Simulation summary

Compound, Case, Functional, Remark, ¹⁷⁷Hf Fermi contact hyperfine interaction [MHz], ¹⁷⁷Hf anisotropic hyperfine parameter b (A∥ = a + 2b) [MHz]
monoclinic HfO2, "Si atom occupying a Hf lattice site adjacent to a Zr atom occupying a Hf lattice site, charge -1, spin 1/2, about C1 symmetry, nucleus: Hf with 7 O at 2.03 to 2.24 Å, 3.46 Å from the atom with the most spin", r2SCAN on HSE06 geometries, the isotropic part lacks core polarization, 14.8, 0.84